{"compound": "GaAlAu2Ti2", "space_group": "P-4m2", "method": "DFT-HSE06", "formation energy [eV/atom]": -0.4}
{"compound": "Cd2PbSe2Te", "space_group": "Immm", "method": "PET-OMAD-S (machine-learned potential)", "formation energy [eV/atom]": -0.4}